* Ti solute at the Σ9(221)[1-10] STGB in fcc Cu, one solute per 0.77 nm² of GB, occupying the Cu site that is most compressed: DFT (r2SCAN) (remark: this method missed its lab check) segregation energy from a substitutional site in bulk Cu (negative if bound) 0.00 eV